Calculated properties

With PBEsol, we obtain for Ga on Mo's site at the ⟨100⟩ edge dislocation in Mo in Im-3m (Burgers vector ⟨100⟩, line along ⟨011⟩, glide plane (011), one defect per 8.9 Å of line) a distance from Ga to its nearest atom (at the core) of 2.53 Å, a Löwdin charge of Ga (at the core) of -0.86 e, a distance of its best site from the core's centre of 1.6 Å and an excess Voronoi volume of its best site in the clean core of -6.2 %.
Calculations on an excess Ga atom in non-crystalline LaAlO3 (q = 0, average of the lowest-energy sites of the cells) with r²SCAN (remark: this method missed its lab check; a learned potential made the glass; charge or spin leaves the guest in some cells) yield a distance from Ga to its nearest atom of 1.96 Å.